one Cr atom on free-standing graphene with a single C vacancy, at 2% biaxial tension by RPBE on r2SCAN+rVV10 geometries (remark: the same calculation in r2SCAN+rVV10 missed its lab check) → binding energy (at its deepest site, against the free atom, positive if bound) 6.18 eV, energy relative to the free atom (at the transition state for passing through) -3.27 eV
thermal ALD of Mo on Mo(321) from MoF6, then H2O, doses: 10 Pa for 2 s then 100 Pa for 10 s, with 5 s purges by a mean-field microkinetic model on rev-vdW-DF2 (worse than guessing on published processes) (remark: this model missed its lab check; every site acts as a step edge in the model; saturation is unsure, as dense layers rebuild the surface; no growth of Mo, with solid MoO2 favoured; that may be false, as this functional puts deposition too far uphill; not yet steady) → net Mo growth per cycle (100 °C) 0.00 atoms/nm²
monoclinic HfO2 (space group P21/c), Pb on Hf's site, net spin 1 μB at charge +1 and 0 μB at charge 0 by DD-r2SCAN (remark: such values missed their lab check) → vertical emission energy if radiative (electron capture at charge +1) 4.59 eV
c-Si, Pt_Si, charge -1, spin 1/2, about C1 symmetry, nucleus: Si with 4 Si at 2.35 to 2.36 Å, 3.73 Å from the atom with the most spin by DD-PBE0 on HSE06 geometries (remark: not the lowest state that a search found; the ground state is unsure) → net spin on the atom (in its Voronoi cell) 0.033 electrons
amorphous In-Ga oxide (In:Ga = 3:1), O atom (bonded to 4 In at 2.09 to 2.24 Å), defect-free, quenched sample 4 by HSE06 on r2SCAN geometries (remark: such values missed their lab check; a learned potential made the glass) → quadrupole coupling C_Q of ¹⁷O 1.82 MHz
single gas-phase pair of neutral Ne and Cs atoms, lowest electronic state found by scalar-relativistic r2SCAN (remark: the basis may hold a barely bound electron too tightly) → highest occupied orbital energy (0.35 Å apart) -0.59 eV
α-cristobalite SiO2(101) terminated by 4.9 non-geminal single silanol groups per nm², reaction O-H* + SiMe3Cl + H2O → O-SiMe3* + HCl + H2O (first ligand exchange), 1.63 nm² cell by ωB97M-V//r2SCAN+rVV10 with a CCSD(T) cluster correction (remark: r2SCAN+rVV10 missed its lab check on barriers) → activation barrier (from the adsorbed state) 1.29 eV, transition-state energy (relative to the separated reactants) 0.04 eV, reverse barrier (from an intermediate) 1.08 eV
brookite TiO2 with 3 Ti replaced by Ge in a cell of 8 formula units, one quasi-random cell, stress-free by LDA (remark: the same calculation in r2SCAN+rVV10 missed its lab check; these methods wrongly put other TiO2 phases below rutile; the brookite cell's phonons weren't tested) → energy relative to the rutile phase 18.8 meV per formula unit
Al(CH3)/Ru(0001) by rev-vdW-DF2 (remark: this method missed its lab check) → formation energy (against Al(s), CH4(g) and H2(g)) -1.04 eV
non-crystalline In–Ga–Zn oxide with [In]:[Ga]:[Zn] = 2:3:1, O atom (bonded to 1 In, 1 Ga and 1 Zn; 3.29 Å from the defect) at interstitial H (charge -1; as H on metal; nearest metals Ga at 1.6 Å, Zn at 1.7 Å, Ga at 2.5 Å, Ga at 3.0 Å and In at 3.0 Å) by HSE06 on r2SCAN geometries (remark: such values missed their lab check; a learned potential made the glass; usually not the lowest form at this charge; includes a lasting rearrangement of the glass) → quadrupole coupling C_Q of ¹⁷O 5.63 MHz
tetragonal (P42/nmc) HfO2 with Zr on 25% of the cation sites, with the dopants filling adjacent cation planes in turn, normal to the polar phase's c axis, stress-free, Hf24Zr8O64 cell by r2SCAN+rVV10 → volume per cation site 33.12 Å³
gas-phase dissociation Ni(EtCp)2 → Ni(EtCp) + EtCp by PBE0-D3(BJ)//ωB97X-D3(BJ) (remark: not checked against measurements) → bond dissociation energy at 0 K 3.52 eV
ZrSi2 (space group Cmcm), Cu on Si's site, the 4c Si site whose nearest neighbor is Si at 2.39 Å by RPBE (remark: not checked against measurements) → formation energy relative to that of Cu's most stable site (extreme Zr-rich limit, where a native defect costs no energy) 0.00 eV, formation energy relative to that of Cu's most stable site (extreme Si-rich limit, where a native defect costs no energy) 0.62 eV, formation energy relative to that of Cu's most stable site (chemical potentials midway between their two extremes) 0.00 eV
4H-SiC with SiO2 films on its polar faces (model 4), O atom (bonded to 2 Si at 1.64 to 1.67 Å with an angle of 136°; 1.0 Å into the amorphous SiO2 from the interface at the Si face (0001) of 4H-SiC) in a stack by r2SCAN ΔSCF on HSE06 geometries (remark: atoms' shifts narrowly missed their lab check; one small model of the interface) → core-level O 1s binding-energy shift (relative to the mean line inside the amorphous SiO2) -0.72 eV
monoclinic (P21/c) ZrO2 with Gd on 12.5% of the cation sites and compensating vacancies on 3.12% of the O sites, clamped to the polar phase's (001) plane at 0% biaxial strain, in its own lowest orientation, one quasi-random Zr28Gd4O62 cell by LDA (remark: not checked against measurements) → shortest edge of the pseudocubic cell 5.064 Å, middle edge of the pseudocubic cell 5.228 Å, longest edge of the pseudocubic cell 5.281 Å
single gas-phase pair of neutral C and Te atoms, lowest electronic state found, classical scattering by the repulsive part of the potential, by centre-of-mass energy by scalar-relativistic Hartree-Fock (remark: not checked against measurements) → momentum-transfer cross section (at 100 eV) 3.05 Å², momentum-transfer cross section (at 300 eV) 1.69 Å², momentum-transfer cross section (at 1000 eV) 0.795 Å², momentum-transfer cross section (at 3000 eV) 0.342 Å²
reduced-density amorphous InGaZnO4 (ρ = 5.53 g cm⁻³), Zn atom (bonded to 4 O; 3.66 Å from the defect) at an O vacancy holding one H (charge +1; as H on metal; the missing O was bonded to 2 In and 1 Zn; nearest metals In at 1.9 Å, In at 2.0 Å, In at 3.2 Å, Zn at 3.4 Å and In at 3.4 Å) by r2SCAN (remark: not checked against measurements; a learned potential made the glass; includes a lasting rearrangement of the glass; without the cell's charged background, about 0.2 eV higher per unit of positive charge; with the core hole its sign may differ) → initial-state Zn 1s binding-energy shift (relative to its element's mean in the defect-free film) -0.07 eV, initial-state Zn 1s binding-energy shift (relative to the same atom without the defect) -0.20 eV
bilayer GaSe (parallel, AbbA BccB stacking), sites lettered from the bottom, anions in capitals, doped by two symmetric gates, carriers at 300 K, atoms held fixed by rev-vdW-DF2 with spin-orbit coupling (remark: not checked against measurements; rough if the carriers fill a light pocket) → Fermi level minus the valence band maximum with 3×10¹³ holes per cm² 17 meV, Fermi level minus the valence band maximum with 1×10¹³ holes per cm² 51 meV, Fermi level minus the valence band maximum with 0.3×10¹³ holes per cm² 84 meV, Fermi level minus the conduction band minimum with 0.3×10¹³ electrons per cm² 69 meV, Fermi level minus the conduction band minimum with 1×10¹³ electrons per cm² 158 meV, Fermi level minus the conduction band minimum with 3×10¹³ electrons per cm² 297 meV
Si (Fd-3m) with Sb on 3.12% of the Si sites (1.5×10²¹ cm⁻³), periodic array of neutral dopants, at the undoped r2SCAN lattice, no spin-orbit coupling by HSE06 on r2SCAN geometries (remark: this method missed its lab check) → calculated change in the band gap (undoped host with as many electrons in jellium) -0.055 eV, optical effective mass (undoped host with as many electrons in jellium) 0.353 m_e, unscreened plasma energy (undoped host with as many electrons in jellium) 2.46 eV
wurtzite GaN with 2.08% B on the cation sublattice, stress-free, one quasi-random Ga47BN48 cell by r2SCAN (remark: not checked against measurements) → static permittivity perpendicular to c (at fixed strain) 9.68, static permittivity along c (at fixed strain) 10.68
transition state of the gas-phase ligand exchange Zn(CH3)2 + Zn(C2H5)2 → Zn(C2H5)(CH3) + Zn(C2H5)(CH3), singlet path by ωB97X-D3(BJ) → magnitude of the imaginary frequency 44 cm-1, total Hirshfeld charge on the first reactant's atoms -0.01 e
Cu2O(100) with 5.6 bridging OH per nm² (a model of copper's native oxide), ethanol adsorbed, 1.43 nm² cell by transition-state theory on r2SCAN+rVV10 (remark: not checked against measurements) → Arrhenius activation energy of molecular desorption (250 °C) 0.67 eV, log10 of the prefactor of molecular desorption in s⁻¹ (250 °C) 16.6, log10 of the rate constant of molecular desorption in s⁻¹ (150 °C) 8.6, log10 of the rate constant of molecular desorption in s⁻¹ (250 °C) 10.1, log10 of the rate constant of molecular desorption in s⁻¹ (350 °C) 11.1, log10 of the rate constant of molecular desorption in s⁻¹ (450 °C) 11.9
HfZrO4 (space group Pc), Y on Hf's site next to interstitial H, polar orthorhombic phase, Hf and Zr in alternate (001) planes, charge 0, C1 symmetry by r2SCAN → bond length H-O (at the defect) 0.972 Å, distance H···O (to the nearest acceptor that the defect's H faces) 1.971 Å, net spin moment 0 μB
a free-standing (01-11) film of 6 cation layers cut from hexagonal (P-3m1) La2O3, indexed on a 3.9 × 3.9 × 6.1 Å cell, 2×1 cell, with 1 H2O taken up on each face per 55 Å² cell by one-shot HSE06 on r2SCAN+rVV10 orbitals and geometries (remark: not checked against measurements; sensitive to the arrangement of H; the k-mesh can miss a band edge) → electron affinity (from the bulk band edge, mean of both faces) 0.56 eV
hexagonal tantalum nitride TaN (space group #187), WC-type structure, under a constant hydrostatic pressure of 4 GPa, in shear on (0001) along [1-100], other stresses relaxed, stress and strain counted from the hydrostatic state by r2SCAN → volume change (at 1.4% shear strain) 0.0 %, volume change (at 3.5% shear strain) 0.1 %, volume change (at 7% shear strain) 0.4 %, volume change (at 10.5% shear strain) 0.9 %, volume change (at 14% shear strain) 1.6 %, volume change (at 16.1% shear strain) 2.1 %
beta-Si3N4, H_i, charge -1, no free-carrier scattering, 1e20 defects/cm³ by r2SCAN + T-matrix and Boltzmann transport (remark: this method missed its lab check on dopants that give free carriers; the defect's scattering is probably a little low; this method makes the pure crystal's conductivity far too high) → mean phonon-defect scattering rate from the force-constant change alone (2 THz) 0.31 ns⁻¹, mean phonon-defect scattering rate from the force-constant change alone (3 THz) 3.0 ns⁻¹, mean phonon-defect scattering rate from the force-constant change alone (4 THz) 4.5 ns⁻¹, mean phonon-defect scattering rate from the force-constant change alone (6 THz) 33 ns⁻¹, mean phonon-defect scattering rate from the force-constant change alone (8 THz) 63 ns⁻¹, mean phonon-defect scattering rate from the force-constant change alone (12 THz) 78 ns⁻¹
hexagonal titanium silicide Ti5Si3 (space group #193), copper impurity atoms dissolved, rich limits set by the pure elements or spontaneous vacancies, ignoring other compounds by PBEsol on r2SCAN geometries (remark: not checked against measurements) → equilibrium activation energy of diffusion as an interstitial, from its most stable site (Ti-rich) 1.40 eV, equilibrium activation energy of diffusion as an interstitial, from its most stable site (Si-rich) 1.13 eV
Si at the Σ17 (410)[001] symmetric tilt grain boundary in fcc Cu, substituting for Cu, 1.26 solute atoms per nm² by r2SCAN → shortest Si-Cu distance 2.28 Å, Bader charge of the Si solute 0.17 e, expansion normal to the boundary, relative to the clean one 0.01 Å
gaseous YH2(NH2), name: amidodihydridoyttrium by ωB97M-V without VV10//ωB97X-D3(BJ) → dipole moment 2.14 D
amorphous In2O3, O atom (bonded to 4 In at 2.18 to 2.28 Å), defect-free, quenched sample 2 by LAK on r2SCAN geometries (remark: such values missed their lab check; a learned potential made the glass) → quadrupole coupling C_Q of ¹⁷O 0.96 MHz
unsupported 8-cation-layer (101) slab cleaved from ferroelectric o-ZrO2 (Pca21), polar axis c, with 3 × (O replaced by NH) on each face per 37 Å² cell, faces named by its polarization as cut by one-shot HSE06 on r2SCAN+rVV10 orbitals and geometries (remark: not checked against measurements) → energy of the crystal that it was cut from relative to the bulk monoclinic (P21/c) phase 62.4 meV per cation
cubic sodium platinum germanide Na3Pt4Ge4 (space group #217), r2SCAN structure by r2SCAN + spin-orbit coupling → mean Fermi velocity 5.80 ×10⁵ m/s